gas-phase dissociation Rh(allyl)(CO)2⁻ → Rh(CO)2⁻ + allyl by ωB97M-V//ωB97X-D3(BJ) (remark: not checked against measurements) → dissociation energy at 0 K 1.71 eV
gas-phase dissociation TiCpF3⁻ → TiF3⁻ + Cp by ωB97M-V//ωB97X-D3(BJ) (remark: not checked against measurements) → dissociation energy at 0 K 3.30 eV